First-principles data

| crystal | system | functional | remark | result |
|---|---|---|---|---|
| non-crystalline SiO2 with 4.1 surface OH groups per square nanometer | reaction [C7H18NO2Si]* + Ru(tmm)(CO)3 → [C7H18NO2Si]Ru(tmm)(CO)2* + CO (Ru(tmm)(CO)3 = tricarbonyl(trimethylenemethane)ruthenium) at a full inhibitor layer of (3-aminopropyl)triethoxysilane (bound by APTES + H* → SiC7H18NO2* + C2H6O; 1.4 per nm²), less one molecule per cell,, 1.45 nm² cell | ωB97M-V//r²SCAN+rVV10 | not checked against measurements; an unconfirmed saddle; one patch of a glass that a learned potential made; the slab has a lower form | transition-state level, with the zero of energy at the separated reactants 1.49 eV; activation barrier relative to the adsorbed state 2.29 eV |
| clean (0001) surface of ruthenium | reaction Ru(EtCp)2 → C14H17Ru* + H* (by C-H scission; Ru(EtCp)2 = bis(ethylcyclopentadienyl)ruthenium) at a full inhibitor layer of hexanethiol (bound by HexSH → C6H13S* + ½ H2; 5.7 per nm²), less one molecule per cell,, 1.57 nm² cell | rev-vdW-DF2//r²SCAN+rVV10 | not checked against measurements | transition-state level, with the zero of energy at the separated reactants 1.41 eV; activation barrier relative to the adsorbed state 1.91 eV; transition-state energy difference between the inhibited and uninhibited surfaces (inhibited − uninhibited, each at its best site) 3.25 eV; reaction energy from the separated reactants to the adsorbed products 0.63 eV |